Simulation summary

[DFT (r2SCAN)] ScRh5 (Cmmm): formation energy = -0.40 eV/atom
[DFT (r2SCAN)] BaV8O21 (P-1): formation energy = -2.58 eV/atom
[DFT (r2SCAN)] Ca3CdO5Sr (Cm): formation energy = -2.77 eV/atom
[hybrid DFT (HSE06)] spinel cadmium orthosilicate: formation energy = -1.77 eV/atom